DFT results

Al$_2$CS (space group R3m, No. 160), (11$\bar{2}$0) surface plane, 3.4 Å film
functional: MACE-MPA-0 (machine-learned potential)
γ$_{surf}$: 0.82 J/m²

Bi$_2$Sb$_2$Se$_3$Te$_2$S (space group Cm, No. 8)
functional: SevenNet-l3i5+D3(BJ) (machine-learned potential)
Voigt–Reuss–Hill shear modulus: 15.83 GPa
Hill-averaged Young's modulus: 41.76 GPa
ω$_{max}$(Γ) of the simulation cell: 224.3 cm-1
Bi$_2$Sb$_2$Se$_3$Te$_3$–Bi$_2$Sb$_2$Se$_3$S$_3$ mixing energy (Cm endmembers as reference): 10.81 meV atom⁻¹

MnP-type platinum monogermanide (space group Pnma, No. 62), (010) surface plane, 3.7 Å film
functional: PBEsol
electron work function: 4.97 eV

InGaSSe (space group P6$_3$mc, No. 186), two-dimensional crystal, 4 layers
functional: HSE06@PBE
remark: doubtful
conduction band minimum below the vacuum level: 4.60 eV

niobium disilicide, film, in (0001) orientation,, about 9 Å thick
functional: LDA
theoretical bandgap: 0.00 eV

ZrTiS4 (space group P-3m1), neutral Zr vacancy, 24-atom cell, from the pure elements
functional: LDA
remark: doubtful: it includes the strain energy of another functional's geometry
E$_f$: 9.01 eV

tungsten digermanide (space group I4/mmm, No. 139), (001) surface plane, 4.1 Å film
functional: PBE
γ$_{surf}$: 1.42 J/m²

Ti$_3$Co$_3$Ge$_2$Si (space group P3, No. 143), neutral Ti vacancy (VTi), 27-atom cell, from the pure elements
functional: r2SCAN
remark: doubtful: it includes the strain energy of another functional's geometry
E$_f$: 2.74 eV

SnGe$_4$SiN$_8$ (space group C2/m, No. 12), C dopant on a N site (CN) (next to 3 Ge and 1 Si), 6.25% C
functional: PBE+D3(BJ)
remark: doubtful
total magnetic moment per cell: 0.375 μ_B
largest local spin magnetic moment μ$_{spin}$: 0.216 μ_B

black zinc diphosphide, (001) surface plane, 11.2 Å film
functional: PBE
average nearest-neighbor distance: 2.225 Å
film thickness t from the outermost nuclear positions: 9.926 Å
minimum distance between any two atoms: 2.081 Å

Mg$_4$I$_3$Br$_5$ (space group Cm, No. 8)
functional: r2SCAN+rVV10
remark: doubtful: it includes the strain energy of another functional's geometry
enthalpy of formation: -1.74 eV/atom

Hf3Ge3N4O6 (space group Amm2)
functional: MACE-MPA-0+D3(BJ) (machine-learned potential)
Debye temperature (elastic): 423.7 K

WMo$_3$Se$_8$ (space group P$\bar{6}$m2, No. 187), Sn dopant on a Mo site (SnMo) (site 1 of 2), 1 in 9
functional: rev-vdW-DF2
theoretical gap between the highest occupied and lowest unoccupied levels: 0.000 eV

HZO (space group Pmmn, No. 59), (010) surface plane, 7.1 Å film
functional: PBE
ionization potential (IP): 5.57 eV

trigonal Al<sub>4</sub>GaInP<sub>6</sub> (space group P3m1, No. 156)
functional: PBE
directionally averaged hole effective mass (harmonic mean): 0.379 mₑ

Na2MnCl4 (space group Pbam), (010) surface, 17.6 Å film
functional: BLYP
largest local spin magnetic moment μ$_{spin}$: 4.474 μ_B

GaAl$_4$Sb$_5$ (space group Imm2, No. 44), (100) surface plane, 4.4 Å film
functional: PBEsol
ionization potential (IP): 5.09 eV

cobalt monoboride (space group Pnma, No. 62), (001) surface plane, 5.9 Å film
functional: PBE
average nearest-neighbor distance: 1.887 Å
film thickness t from the outermost nuclear positions: 4.587 Å
minimum distance between any two atoms: 1.717 Å

fluorite-type titanium hydride, (110) surface plane, 10.8 Å film
functional: RPBE
remark: doubtful: it includes the strain energy of another functional's geometry
γ$_{surf}$: 1.60 J/m²

chromium(III) chloride, Mg dopant on a Cr site (MgCr) in a sheet, 1 in 8
functional: revPBE
theoretical max. energy gap near E$_F$: 1.682 eV
theoretical gap between the highest occupied and lowest unoccupied levels: 0.000 eV

Mn2Co3Ni3 (space group P-4m2)
functional: PBEsol
density of electronic states g(E) within roughly 0.4 eV on either side of the Fermi level: 1.415 states/eV per atom
spin polarization ratio near the Fermi energy: 8.68 %
largest local spin magnetic moment μ$_{spin}$: 2.798 μ_B

In$_5$P$_3$Sb$_2$ (space group R3m, No. 160), (11$\bar{2}$0) surface plane, 6.5 Å film
functional: PBE
theoretical minimum direct band gap: 0.609 eV

arsenic telluride, two-dimensional crystal
functional: PBEsol
remark: doubtful: it relaxed to a cell whose proportions differ from the given one's by over 8%
ionization potential (IP): 4.47 eV

Cd$_3$Hg$_3$SeS$_2$Te$_3$ (space group Cm, No. 8)
functional: r2SCAN+D4
enthalpy of formation: -0.39 eV/atom